compound	system	theory	remark	Gibbs energy barrier at 25 °C (largest rise from the reactants or any minimum reached first) [kJ/mol]	log10 of the Eyring rate per bond in s⁻¹ (25 °C, 1 mol/L of etchant)
Si(GeH3)(SiH3)2-H + CH3CO3H reaction in water (Si-H bond oxidation, SiGe cluster model)	single-step oxidation in 1 M etchant, 3 extra water molecules treated explicitly	LC-ωPBE-D3(BJ)/SMD//B3LYP-D4	this method missed its lab check; B3LYP-D4 and ωB97M-V disagree, so the saddle may be misplaced	163.0	-15.8